First-principles data

The recoil ejection of SiH from the surface of α-cristobalite SiO2(101) with 4.9 Si-H per nm² (kick along the outward normal to the group SiH as a whole, which has 3 Si-O bonds to the surface and whose Si lies 1.35 Å below the highest atom, 1.63 nm² cell at 0 K) was studied in r²SCAN molecular dynamics (remark: not checked against measurements), where its threshold recoil energy equals 22.5 eV and its ratio of the threshold recoil energy to the frozen-atom removal energy equals 1.38.